DFT results

GaVO4 in I41md was studied in r²SCAN, where its electronic contribution to the dielectric constant from r2SCAN equals 7.90.

rock-salt AgCl in Fm-3m was studied in r²SCAN, where its electronic contribution to the dielectric constant from r2SCAN equals 4.52. As measured, it has an electronic permittivity of 4 (NaCl type, infrared reflectivity oscillator fit).

Within r²SCAN, TlInCl$_2$ in Fm$\bar{3}$m is found to have an electronic contribution to the dielectric constant from r2SCAN of 5.82.

Cr$_3$Mn$_2$ZnSi$_9$ in C2 was studied in r²SCAN, where its electronic contribution to the dielectric constant from r2SCAN equals 28.33.

Within r²SCAN, Li$_2$NbSbO$_6$ in P$\bar{1}$ is found to have an electronic contribution to the dielectric constant from r2SCAN of 3.64.

ZrSnN$_2$ in R3m was studied in r²SCAN, where its electronic contribution to the dielectric constant from r2SCAN equals 9.72.

Within r²SCAN, SiN in Pbca is found to have an electronic contribution to the dielectric constant from r2SCAN of 4.91.

AlTaO$_4$ in Cmmm was studied in r²SCAN, where its electronic contribution to the dielectric constant from r2SCAN equals 4.27.

HgZnCl4 in P-42c was studied in r²SCAN, where its electronic contribution to the dielectric constant from r2SCAN equals 3.30.

Within r²SCAN, RaPb$_2$Cl$_6$ in P$\bar{3}$m1 is found to have an electronic contribution to the dielectric constant from r2SCAN of 3.71.

sodium tin tribromide in P63 was studied in r²SCAN, where its electronic contribution to the dielectric constant from r2SCAN equals 4.34.